Simulation summary

CsRbCaFI₃ in Imm2 | r2SCAN meta-GGA | electron effective mass m* 0.37 m₀
RbMgInCl₆ in P312 | HSE06 hybrid DFT | calculated energy band gap 5.3 eV
BaYCuSe₃ in Cmcm, under biaxial strain of -3% in the (001) plane | r2SCAN meta-GGA | lowest optical-branch frequency at the BZ center (negative for an imaginary mode) 51.19 cm⁻¹ | average high-frequency dielectric constant 6.917 | isotropically averaged refractive index n(λ → ∞) 2.630
InFeCl₆ in P1̄ | DFT (PBEsol) (remark: doubtful: the result may have an error that comes from the set-up or the analysis) | largest local magnetic moment (spin contribution) 3.786 μB
Hf₄CN₃ in P4/mmm | mBEEF | average volume per atom 12 A^3/atom
Mn2OsSi in Pmmm, +2.4% biaxial strain in the (100) plane | PBEsol+SOC (remark: doubtful) | mean density of states in a window of roughly ±0.2 eV centred on EF 0.520 states/eV per atom | largest local magnetic moment (spin contribution) 2.745 μB | maximum absolute site-resolved orbital moment m_orb 0.046 μB
Zr₃V₃C₂N₄ in P3m1 | DFT (PBEsol) | E_f -1.2 eV atom⁻¹
Ba2SrCu6Al3 in C2/m | DFT (PBEsol) | average volume per atom 22 A^3/atom
Ta₂CrIr in P4/mmm, under biaxial strain of -1.2% in the (001) plane | r2SCAN meta-GGA | average volume per atom 15 A^3/atom
Be₂Cd₃STe₄ in Imm2 | HSE06 hybrid DFT | calculated energy band gap 1.8 eV
ZrNbN₂ in Pmmn | DFT-LDA | E_f -1.8 eV atom⁻¹
Ba₅SrTe₂Se₄ in C2/m | SevenNet-l3i5 (machine-learned potential) | lowest optical-branch frequency at the BZ center (negative for an imaginary mode) 40.63 cm⁻¹
PbSiC in Cm | HSE06 hybrid DFT | mean density of states in a window of roughly ±0.2 eV centred on EF 0.291 states/eV per atom
SrCaTe2 in R-3m | DFT (PBEsol) | C33 60.38 GPa | C44 31.24 GPa | Poisson's ratio (Hill) 0.245 | isotropic aggregate VP 3.825 km s⁻¹ | vt (polycrystal) 2.222 km s⁻¹ | Debye characteristic temperature from elastic data 227.4 K
Mg4O3F2 in C2/m | HLE17 | calculated energy band gap 5.5 eV
CSe2 in Pa-3 | rev-vdW-DF2 | lowest optical-branch frequency at the BZ center (negative for an imaginary mode) 23.55 cm⁻¹
HfSn3SSe7 in P3m1, -2.4% biaxial strain in the (0001) plane | HLE17 | calculated energy band gap 0.6 eV
MgIn₂SeS₃ in P1, uniaxially strained by +1.2% along [100] | r²SCAN0+SOC | calculated smallest direct gap 3.630 eV
Cs2KRhH6 in Fm-3m | DFT (PBEsol) (remark: without LO-TO splitting) | top zone-centre optical mode 1854 cm⁻¹
YPdP in F4̄3m | TPSS | average volume per atom 20 A^3/atom
HgZn₄S₅ in I4̄ | DFT (PBEsol) | average high-frequency dielectric constant 6.771 | isotropically averaged refractive index n(λ → ∞) 2.602
AgGaS₂ in R3m | r2SCAN meta-GGA | calculated smallest direct gap 1.247 eV [experimental value: AgGaS2 (chalcopyrite, I-42d): band gap = 2.64 eV (298 K, direct)]
Cd3Zn2STe4 in Cm | r2SCAN meta-GGA | calculated smallest direct gap 1.198 eV
Hg₂Cd₂SeTe₃ in Fmm2 | evGW0@r²SCAN | calculated smallest direct gap 0.479 eV